Computed values

Calculations on GeSiO4 in Cmmm (-1.6% uniaxial strain along [100]) with PBE+D3 yield a harmonic average of the effective mass of holes over crystal directions of 1.340 m_e, a strain energy of 3.395 meV/atom and a uniaxial stress (tension positive) of -7.822 GPa.
With DFT-PBE, we obtain for SnZr₂Pb₃O₉ in Amm2 (using the Pb₃Zr₂TiO₉ cell parameters) a harmonic average of the effective mass of holes over crystal directions of 0.744 m_e.